crystal  symmetry  system  functional  computed largest spacing between adjacent energy levels near the Fermi level [eV]  computed highest occupied to lowest unoccupied eigenvalue gap [eV]
chalcopyrite CuBSe2  I-42d  S at the Se position (S_Se), 1 in 16  HSE06  2.383  2.383
CdMgSe2  P-4m2  Sb at the Se position (Sb_Se), 1 in 16  r2SCAN+D4  0.966  0.361